DFT results

* Ge dangling bond (backed by three O) with added H near the interface of nitrided GeO2 on Ge(001), 5.1 Å into the amorphous GeO2 from interface 1: r²SCAN (remark: one site in one model; this method missed its lab check) length of the Ge-H bond, charge 0 1.508 Å, harmonic Ge-H bond-stretching frequency, q = 0 2228 1/cm, anharmonic Ge–H stretching frequency, charge state 0 2162 1/cm, harmonic Ge-D stretching-mode wavenumber in the 0 charge state 1587 1/cm, anharmonic ν(Ge-D), q = 0 1553 1/cm